First-principles data

## TMSCl adsorbed on the clean Au(111) surface, coverage 0.86 per nm², intact
vdW-DF2 results
remark: the same calculation in r2SCAN+rVV10 missed its lab check; the real surface's reconstruction is left out
adsorption energy (negative if bound): -0.42 eV

## short-circuited W(110)/ZrO2(001)/W(110) capacitor with a polar Pca2_1 film, 8 cation planes thick, bcc W strained to fit the film, abrupt single-domain model, polarization counted from cubic fluorite, with 1/2 O removed for each outermost cation at its top interface, polarized toward the top interface
TASK on r2SCAN+rVV10 geometries results
remark: the same calculation in HSE06 missed its lab check
electron Schottky barrier height with polarization pointing away from the interface: 1.82 eV
n-type Schottky barrier with polarisation pointing towards the interface: 1.61 eV
p-type SBH (polarization away from the interface): 3.31 eV
φ_Bp at the interface where P points from the film into the electrode: 3.52 eV